Simulation summary

formula, space group, system, method, remark, result
AgCu2Al (001), Pmmn, 14.0 Å thin film, MACE-MPA-0 (machine-learned potential), -, E_surf 1.0 J/m^2
RuNi2Cu (11-20), R3m, 5.1 Å thin film, HSE06, -, calculated bandgap energy 0.0 eV
CaTi2In4, I4/mmm, -, PET-OMat-S (machine-learned potential), -, ΔHf -0.2 eV/atom
Ba3W2O9, R-3c, -, optB86b-vdW, doubtful: it includes the strain energy of another functional's geometry, ΔHf -2.9 eV/atom
4H-germanium, -, "Be_Ge defect (site 2 of 2), 1 out of 32", r²SCAN, -, unit cell dimension a 3.970 angstrom; c-axis lattice parameter 13.15 angstrom; avg. dopant–NN distance (4 neighbors) 2.272 angstrom; change in average atomic volume -1.576 %
Mn2GaGe, I4mm, "(110) surface, 7.7 Å film", SCAN+rVV10, -, "near-Fermi-level density of states (DOS, window half-width ≈ 0.2 eV) 0.471 states/eV per atom; DOS spin polarization near EF -21.05 %; maximum site-projected spin moment 3.945 μ_B"
CaAg2Sn, Pmmn, "Sr substituting for Ca, 1 in 8", PBEsol, -, unit cell dimension a 4.863 angstrom; cell length b 6.630 angstrom; c-axis lattice parameter 5.356 angstrom; avg. dopant–NN distance (12 neighbors) 3.266 angstrom; change in average atomic volume 2.127 %
SnPtO4, -, "neutral V_O defect (next to 1 Pt and 2 Sn) in a sheet, 36-atom host supercell", MS-B86bl, doubtful, ionization potential (IP) 6.8 eV
ZrPdAg, P63/mmc, "(10-10) surface, 12.3 Å film", EAM (force field), -, E_surf 1.8 J/m^2
Zr2NiAsP, P63/mmc, "(11-20) surface, 5.7 Å film", r²SCAN, -, work function Φ 4.1 eV
Li2SiO3 (lithium metasilicate), Cmc21, "(110) facet, 4.7 Å thin film", HSE06@PBE, -, ionization potential (IP) 6.9 eV
CaYAuGe, F-43m, "Al_Ge defect, 1 out of 8", r²SCAN, -, "near-Fermi-level density of states (DOS, window half-width ≈ 0.4 eV) 0.292 states/eV per atom"
wurtz-stannite Ag2CdSiS4, -, "Cd-site vanadium, 1 out of 4", MACE-MPA-0+D3(BJ) (machine-learned potential), -, substitution energy E_sub 0.6 eV
Ca3Ir2Zn3, Cmcm, -, PBEsol, -, B0 60 GPa
CuIn2AsSe2 (100), I-4m2, 6.3 Å thin film, PBEsol, doubtful, work function Φ 4.5 eV
Cd2HgZn3Te6, Pm, "neutral Cd vacancy (site 1 of 2), 24-atom cell, from the pure elements", MACE-MPA-0 (machine-learned potential), -, E_form 1.6 eV